Computed values

- AgInGeS4 (I-4, tetragonal): r2SCAN+rVV10 average self-force constant of Ag 51 N/m, average self-force constant of In 160 N/m, average self-force constant of Ge 258 N/m, average self-force constant of S 144 N/m